Within r2SCAN, monoclinic bismuth iron oxide Bi5Fe2O12 (11-1) (C2/m, No. 12) (terminated by Bi over 3 O) is found to have a half the trace of the surface stress tensor (tensile positive) of 2.3 N/m.

The (130) surface of Nb3AlC (Cmcm) (ending in Al over 3 Nb) was studied in r2SCAN, where its half the trace of the surface stress tensor (tensile positive) equals 2.1 N/m.